Calculated properties

At the LAK on r2SCAN geometries level, an O atom (bonded to 4 Zn at 1.89 to 2.10 Å) in amorphous Ga-Zn oxide (Ga:Zn = 1:5) (defect-free, quenched sample 1) (remark: such values missed their lab check; a learned potential made the glass; the sign means little, as η is near 1) shows a quadrupole coupling C_Q of ¹⁷O of -2.45 MHz. According to CCSD(T)//ωB97X-D3(BJ), gaseous GeH2(OH)2 (name: dihydroxygermane) (remark: not checked against measurements; the ion is at best metastable) has an adiabatic electron affinity of -0.67 eV and an anion vertical detachment energy of 0.99 eV.